Calculated properties

CaYNiN (P4/nmm) by the learned potential PET-OMATPES, at its own relaxed structure and not DFT's => equilibrium volume predicted by a machine-learned interatomic potential 18.77 Å3/atom, MLIP formation energy (MLIP-relaxed structures) -0.745 eV atom⁻¹, formation energy with respect to competing phases, with relaxations and energies from the same ML interatomic potential 305 meV/atom
hexagonal ScVNi₃Pt₃ (P6₃/mmc) by r2SCAN meta-GGA => volume 13.6 Å3/atom